Computed values

[DFT-PBEsol] Cd5BeS3Se3 (P3m1): formation energy = -0.5 eV per atom
[DFT-r2SCAN] Cu3AsS3Se (Cm): density of states within about 0.4 eV of the Fermi level = 0.216 states/eV per atom
[PET-OMat-S (machine-learned potential)] Hf7Mn2 (C2/m) (remark: without LO-TO splitting): highest zone-center phonon frequency = 220 cm⁻¹
[HSE06@PBE] MgZn2Te3 (I-4m2): theoretical band gap = 2.4 eV
[DFT-HSE06] Pt2Co3Fe3 (Fmmm), (010) biaxial strain, ε = -1.5%: theoretical band gap = 0.0 eV
[MACE-MPA-0 (machine-learned potential)] AlTl2MgCa (I-4m2): volume = 27 Å³ per atom
[HSE06+D3(BJ)] C9H5N (P-1), (001) biaxial strain, ε = +0.75%: theoretical smallest direct gap = 3.901 eV, hole mass (harmonic mean over directions) = 2.789 m_e
[WC] GaNaTe2 (Cccm) (remark: doubtful): hole mass (harmonic mean over directions) = 0.851 m_e